- CsHo₃Te₅ (space group Pnma): r2SCAN+rVV10 shifted to the HSE06 gap (remark: 4f levels left out) calculated absorption edge offset above Eg 0.78 eV, energy at which direct absorption first reaches 10 per micrometre 2.55 eV, optical absorption coefficient for vertical transitions at a wavelength of 589 nm 0.96 per μm, maximum theoretical PV efficiency for a 0.5-micrometer-thick absorber (direct absorption only) 13.8 %